DFT results

ordered Cd0.75Zn0.25Se0.5Te0.5 [P3m1, trigonal] (-4.5% axial strain along [0001] at fixed cross-section) was studied in DFT (PBE), where its mean distance to the nearest neighbour equals 2.638 Å, its shortest distance from Zn to its first shell of neighbours equals 2.441 Å and its longest distance from Zn to its first shell of neighbours equals 2.624 Å.
Within DFT (PBEsol), CaZn2As2 [P-3m1, trigonal] (lattice fixed to that of CaZn2P2) is found to have a mean distance to the nearest neighbour of 2.523 Å and a mean distance from the As site to its 4 nearest neighbours of 2.462 Å.